| Crystal | System | Method | Remark | Result |
|---|---|---|---|---|
| clean monoclinic HfO₂(001) substrate after MoF₆ adsorption | non-dissociative adsorption, θ = 0.95 nm⁻² | RPBE-D3//r2SCAN+rVV10 | not checked against measurements; partly dissociated, with a bond stretched by over 18%; the surface is metastable, as it has a lower form; at best metastable, as a reacted form is lower in r2SCAN+rVV10; a bond of the surface opens | ΔE_ads (negative means binding) -1.82 eV |
| SF₆ on clean hexagonal La₂O₃(0001) | non-dissociative adsorption, θ = 0.83 nm⁻² | HSE06-D3//r2SCAN+rVV10 | not checked against measurements; at best metastable, as a reacted form is lower in r2SCAN+rVV10 | ΔE_ads (negative means binding) -0.34 eV |
| N2H4 adsorbed on Ru(10-15) precovered with 2.2 tmm per nm² | 1.35 nm² cell, tmm: trimethylenemethane | r2SCAN+rVV10//rev-vdW-DF2 | the same calculation in rev-vdW-DF2 missed its lab check on clean surfaces; the layer rearranges into a lower form than its reference; the layer has a lower arrangement that the search missed; the search may have missed a lower arrangement of the layer | binding energy to the surface (negative if bound) -1.96 eV |
| XeF₂ adsorbed on fluorinated rutile SnO₂(110) with 4.7 terminal and 4.7 bridging F per nm² | non-dissociative adsorption, θ = 0.78 nm⁻² | HSE06-D3//r2SCAN+rVV10 | not checked against measurements; depends on the slab's thickness | ΔE_ads (negative means binding) -0.44 eV |
| HNMe2 adsorbed on hydroxylated monoclinic ZrO2(001), with 7.5 bridging OH per nm² | non-dissociative adsorption, θ = 0.93 nm⁻² | HSE06-D3//r2SCAN+rVV10 | not checked against measurements | ΔE_ads (negative means binding) -1.12 eV |
| N₂ on unpassivated, bare Ta(110) | non-dissociative adsorption, θ = 0.81 nm⁻² | RPBE | the same calculation in r2SCAN+rVV10 missed its lab check | ΔE_ads (negative means binding) -2.41 eV |
| HBr on GaN(0001) with Cl:top-Ga = 3:4 | non-dissociative adsorption, θ = 0.95 nm⁻² | RPBE-D3//r2SCAN+rVV10 | not checked against measurements; the slab has an unscreened polarization field | ΔE_ads (negative means binding) -0.19 eV |
| MoCl5 adsorbed on bare GaAs(110) | coverage 0.74 per nm², intact | RPBE-D3//r2SCAN+rVV10 | the same calculation in r2SCAN+rVV10 missed its lab check; partly dissociated, with a bond stretched by over 18% | ΔE_ads (negative means binding) -1.68 eV |
| NF₃ on mono-F-terminated Si(100)-(2×1), both dimer atoms carrying one F each | non-dissociative adsorption, θ = 0.85 nm⁻² | ωB97M-V//r2SCAN+rVV10 | not checked against measurements; at best metastable, as a reacted form is lower in r2SCAN+rVV10 | ΔE_ads (negative means binding) -0.23 eV |
| TiI₄/Al₃Ti(110) (Al termination, CH₃ precoverage 7.1 nm⁻²) | periodic surface cell of 1.4 square nanometres | r2SCAN+rVV10//rev-vdW-DF2 | the same calculation in rev-vdW-DF2 missed its lab check on clean surfaces; the layer has a lower arrangement that the search missed; the search may have missed a lower arrangement of the layer; the layer is metastable | binding energy to the surface (negative if bound) -0.47 eV |
| SiH2I2 adsorbed on Si-terminated IrSi(011) (axes b < a < c) precovered with 4.4 PF3 per nm² | periodic surface cell of 1.57 square nanometres | r2SCAN+rVV10//rev-vdW-DF2 | the same calculation in rev-vdW-DF2 missed its lab check on clean surfaces | binding energy to the surface (negative if bound) -0.42 eV |
| MoCl₄ adsorbed on the Mo(321) surface precovered with 5.4 × 10^14 Si atoms/cm² | periodic surface cell of 1.11 square nanometres | rev-vdW-DF2 | this method missed its lab check on clean surfaces; it may split as it lands | binding energy to the surface (negative if bound) -3.82 eV |
| Ni(CO)4 adsorbed on Ni/Si-terminated NiSi(111) precovered with 6.9 CO per nm² | 1.16 nm² cell | r2SCAN+rVV10//rev-vdW-DF2 | the same calculation in rev-vdW-DF2 missed its lab check on clean surfaces; the surface itself rearranges | binding energy to the surface (negative if bound) -0.52 eV |
| Co(Me-amd)2 adsorbed on Si-terminated CoSi2(111) precovered with 6.1 Co per nm² | 1.49 nm² cell, Me-amd: N,N'-dimethylacetamidinate | rev-vdW-DF2 | this method missed its lab check on clean surfaces | binding energy to the surface (negative if bound) -4.16 eV |
| HBr adsorbed on Si-terminated Mo3Si(110) precovered with 7.4 Br per nm² | 1.35 nm² cell | rev-vdW-DF2 | this method missed its lab check on clean surfaces | binding energy to the surface (negative if bound) -0.25 eV |
| Al(CH3CH(CH2)CH3)3 adsorbed on Al-terminated θ-CuAl2(001) precovered with 1.6 dmap per nm² | 1.83 nm² cell, dmap: 1-dimethylamino-2-propoxide | RPBE//rev-vdW-DF2 | the same calculation in rev-vdW-DF2 missed its lab check on clean surfaces; the layer rearranges into a higher form than its reference, and a lower one may exist; an adsorbed state may be short-lived; it may split as it lands | binding energy to the surface (negative if bound) 1.24 eV; shift in adsorption energy vs. the clean surface (positive if weaker) 0.93 eV |